First-principles data

* hexagonal Mg4As2S [P-6m2, no. 187]: PBEsol+SOC m_h* (harmonic average over directions) 0.486 m_e
* trigonal Cu2ClI [P3m1, no. 156]: PBE+D3(BJ) m_h* (harmonic average over directions) 0.491 m_e
* TiRuO3 [R3c]: GLLB-SC m_h* (harmonic average over directions) 1.363 m_e
* monoclinic NaSb [P2_1/c, no. 14]: GGA-PBE m_h* (harmonic average over directions) 0.625 m_e